DFT results

PBEsol on r²SCAN+rVV10 geometries gives rutile-structured TiO2 with Ti-site co-substitution of 1 Al and 1 Ta per 8-f.u. supercell (lowest arrangement found, (110) film at -2% biaxial strain, space group Cm, the ideal rutile cell's axes a ≤ b) (remark: this method missed its lab check; for one orientation of the dopants) an ion-clamped dielectric constant in the a direction of 6.24, a high-frequency dielectric constant along b of 6.24 and an ε∞ along c of 7.28.

DFT-LDA gives NaCl-type MgO with 2 Be substituted for Mg per 16 formula units (one quasi-random cell, (001) film at +1% biaxial strain, space group P1, pseudocubic axes a ≤ b) (remark: the same calculation in PBEsol on the r2SCAN+rVV10 structure missed its lab check) an ion-clamped dielectric constant in the a direction of 3.15, a high-frequency dielectric constant along b of 3.17 and an ε∞ along c of 3.13.

GGA-PBEsol gives anatase-type TiO2 containing 1 interstitial Li and 1 Ti-site Y for every 8 formula units (lowest arrangement found, stress-free, space group P1, the ideal anatase cell's axes a ≤ b) (remark: the same calculation in PBEsol on the r2SCAN+rVV10 structure missed its lab check; functionals give different space groups) an ion-clamped dielectric constant in the a direction of 6.04, a high-frequency dielectric constant along b of 5.96 and an ε∞ along c of 5.50.

PBEsol on r²SCAN+rVV10 geometries gives anatase TiO2 with 1 Ti replaced by C in a supercell of 8 formula units (stress-free, space group P1, the ideal anatase cell's axes a ≤ b) (remark: this method missed its lab check) an ion-clamped dielectric constant in the a direction of 6.12, a high-frequency dielectric constant along b of 5.56 and an ε∞ along c of 5.49.

DFT-LDA gives anatase TiO2 with 2 Al for Ti and 1 O vacancy in 24 formula units (lowest arrangement found, stress-free, space group P2/m, the ideal anatase cell's axes a ≤ b) (remark: the same calculation in PBEsol on the r2SCAN+rVV10 structure missed its lab check) an ion-clamped dielectric constant in the a direction of 6.41, a high-frequency dielectric constant along b of 6.22 and an ε∞ along c of 5.89.

DFT-LDA gives rutile TiO2 ((001) film strained 25% of the way to the lattice of MoO2, space group I212121, the ideal rutile cell's axes a ≤ b) (remark: the same calculation in PBEsol on the r2SCAN+rVV10 structure missed its lab check; its symmetry isn't settled) an ion-clamped dielectric constant in the a direction of 7.22, a high-frequency dielectric constant along b of 7.22 and an ε∞ along c of 8.92.

PBEsol on r²SCAN+rVV10 geometries predicts that the Ruddlesden-Popper form of Ca3Sn2O7 (stress-free, space group Cmc21, the ideal Ruddlesden-Popper cell's axes a ≤ b) (remark: this method missed its lab check) has an ion-clamped dielectric constant in the a direction of 4.13, a high-frequency dielectric constant along b of 4.13 and an ε∞ along c of 4.04.

DFT-LDA predicts that anatase TiO2 with 1 La for Ti and 1 interstitial H in 16 formula units (lowest arrangement found, stress-free, space group Pm, the ideal anatase cell's axes a ≤ b) (remark: the same calculation in PBEsol on the r2SCAN+rVV10 structure missed its lab check) has an ion-clamped dielectric constant in the a direction of 6.55, a high-frequency dielectric constant along b of 6.37 and an ε∞ along c of 5.91.

PBEsol on r²SCAN+rVV10 geometries gives the perovskite polymorph of CaTiO3 ((001) film at +2% biaxial strain, space group Pmn21, pseudocubic axes a ≤ b) (remark: this method missed its lab check) an ion-clamped dielectric constant in the a direction of 5.81, a high-frequency dielectric constant along b of 5.81 and an ε∞ along c of 6.11.

PBEsol on r²SCAN+rVV10 geometries gives TiO2 in the rutile structure ((001) film clamped to the lattice of SnO2, space group I-4, the ideal rutile cell's axes a ≤ b) (remark: this method missed its lab check) an ion-clamped dielectric constant in the a direction of 6.42, a high-frequency dielectric constant along b of 6.42 and an ε∞ along c of 8.38.

PBEsol on r²SCAN+rVV10 geometries predicts that rutile TiO2 with 1 Ti replaced by Sn in a supercell of 8 formula units ((110) film clamped to the lattice of MoO2, space group Cm, the ideal rutile cell's axes a ≤ b) (remark: this method missed its lab check) has an ion-clamped dielectric constant in the a direction of 6.07, a high-frequency dielectric constant along b of 6.07 and an ε∞ along c of 7.51.

DFT-LDA gives the perovskite polymorph of BaTiO3 ((001) film at +3% biaxial strain, space group Amm2, pseudocubic axes a ≤ b) (remark: the same calculation in PBEsol on the r2SCAN+rVV10 structure missed its lab check) an ion-clamped dielectric constant in the a direction of 5.55, a high-frequency dielectric constant along b of 5.54 and an ε∞ along c of 6.17.